Computed values

We ran optB88-vdW//rev-vdW-DF2 on the reaction Ru(C2H5)* → Ru(CH3CH)* + H* on Ru(0001) (remark: the same calculation in rev-vdW-DF2 missed its lab check) and found that its ETS − EIS, with the adsorbed reactant as initial state is 0.49 eV.